Compound, Theory, Remark, Bond dissociation energy (BDE) at 0 K [eV]
the gas-phase dissociation TiCl2(OEt) → TiCl2 + OEt, PBE0-D3(BJ)//ωB97X-D3(BJ), not checked against measurements; a structure keeps a stray imaginary mode, 4.39
cleavage of the AlHCl–F bond in gas-phase AlHFCl, r2SCAN-D4//ωB97X-D3(BJ), not checked against measurements, 6.58
cleavage of the MnOCl–O bond in gas-phase MnO₂Cl, r2SCAN-D4//ωB97X-D3(BJ), not checked against measurements; a ground state's spin is unsure, 4.69
gas-phase dissociation BMe2(iPr) → BMe2 + iPr, PBE0-D3(BJ)//ωB97X-D3(BJ), not checked against measurements, 3.88
cleavage of the GeI–H bond in gas-phase GeHI, CCSD(T)//ωB97X-D3(BJ), not checked against measurements, 2.75
gas-phase dissociation Ru(allyl)Br(CO)2 → Ru(allyl)Br(CO) + CO, PBE0-D3(BJ)//ωB97X-D3(BJ), not checked against measurements, 1.31
cleavage of the InHF–F bond in gas-phase InHF₂, B2GP-PLYP-D3(BJ)//ωB97X-D3(BJ), not checked against measurements, 4.72
gas-phase dissociation InBr3(PMe3) → InBr2(PMe3) + Br, PBE0-D3(BJ)//ωB97X-D3(BJ), not checked against measurements, 3.49